DFT results

MgCp2 adsorbed on bare α-Al2O3(0001), coverage 0.73 per nm², intact | RPBE-D3//r²SCAN+rVV10 (remark: not checked against measurements; partly dissociated, with a bond stretched by over 18%) | adsorption energy, negative when adsorption is favourable -3.58 eV
CH₂CO(ads) on Mo(321) | rev-vdW-DF2 (remark: this method missed its lab check) | surface binding energy of the adsorbate, Eb (negative if bound) -3.00 eV | formation energy E_f with respect to gaseous CH₄, H₂O and H₂ 0.86 eV
bis(N,N'-diisopropylacetamidinato)nickel adsorbed on α-cristobalite SiO2(101) with 4.9 single silanols per nm², coverage 0.61 per nm², intact | RPBE-D3//r²SCAN+rVV10 (remark: the same calculation in r2SCAN+rVV10 missed its lab check) | adsorption energy, negative when adsorption is favourable -1.69 eV
PEt3 adsorbed on bare Cu(111), coverage 0.67 per nm², intact | r²SCAN+rVV10 (remark: this method missed its lab check) | adsorption energy, negative when adsorption is favourable -1.99 eV